Calculated properties

Within HSE06 with spin–orbit coupling, the Zn0.75Mg0.25Se0.75Te0.25/InP0.9375Sb0.0625 interface, coherently strained to (110)-oriented InP0.9375Sb0.0625 is found to have a valence band lineup (Zn0.75Mg0.25Se0.75Te0.25 measured from InP0.9375Sb0.0625) of -0.440 eV, a computed band gap of Zn0.75Mg0.25Se0.75Te0.25 of 2.018 eV and a computed band gap of InP0.9375Sb0.0625 of 1.106 eV.
P6322 Ni3N(0001) on Pm-3m HfRu(111) was studied in r²SCAN+rVV10, where its separation work equals 4.61 J/m², its shortest interfacial contact distance equals 2.56 angstrom and its contact potential equals 2.05 eV.
Within r²SCAN+rVV10, R-3 CaSnF6(11-20)/I41/amd YPO4(110) is found to have a separation work of 1.00 J/m², a shortest interfacial contact distance of 2.02 angstrom and an interface dipole potential of -0.60 eV.
Within r2SCAN, the largely disordered BeRh–a-ZrO2 interface, with 4.5 O/nm² at the interface (remark: a learned potential made the glass) is found to have a vacuum WF of the gate electrode with the dielectric removed of 5.039 eV.
Fm-3m Rh(111)/Pnma ScAlO3(100) was studied in r²SCAN+rVV10, where its shortest interfacial contact distance equals 2.08 angstrom and its interface dipole potential equals 0.93 eV.
crystalline Zr3HfN4 on amorphous ZrO2 with 4.5 O/nm² between them was studied in r2SCAN (remark: a learned potential made the glass; this method failed its lab check), where its effective gate work function φm,eff equals 3.787 eV.
crystalline W3Ta on amorphous HfO2 was studied in r²SCAN with HSE06 band edges (remark: a learned potential made the glass; doubtful), where its hole injection barrier equals 4.01 eV.
Within r²SCAN+rVV10 with HSE06 band edges, the P21/c PrCuS2(001)/P21/c La2SiO5(10-1) heterojunction (remark: 4f levels left out) is found to have a valence band lineup (PrCuS2 measured from La2SiO5) of 2.33 eV and a conduction band lineup (PrCuS2 measured from La2SiO5) of -1.85 eV.
Zn in place of Ga at the interface of Pt(001) on GaN(0001) (1.42×10¹⁴ per cm²) was studied in HSE06 (remark: the reference site may not be converged; a lone dopant may differ; an idealized interface; the same calculation in r2SCAN failed its lab check on Si and Ge), where its segregation energy from bulk GaN equals -0.98 eV.
Pt2Si in contact with O-terminated diamond(111) was studied in r²SCAN with HSE06 band edges (remark: this method failed its lab check), where its electron injection barrier equals 3.08 eV and its hole injection barrier equals 2.21 eV.
Within r²SCAN+rVV10 with HSE06 band edges, P6/mmm YSi2(11-20) on Ibam Ba2ZnAs2(010) (remark: this method failed a lab check: a barrier's change between two metals on one substrate) is found to have an electron injection barrier of 0.47 eV and a hole injection barrier of 0.65 eV.
Within r2SCAN, Ga on AlGaSb2(110) is found to have an interfacial energy γ of 0.62 J/m².